Computed values

HfSc2N3 in #71 was studied in r2SCAN, where its magnetic moment equals 0.00 μB/atom. Within r2SCAN+U, NiPbLi2O4 in #13 is found to have a magnetic moment of 0.00 μB/atom. Within r2SCAN, LiGe in #74 is found to have a magnetic moment of 0.00 μB/atom. Within r2SCAN, CrTiO3 in R-3 (remark: the magnetic order is undecided) is found to have a magnetic moment of 0.00 μB/atom.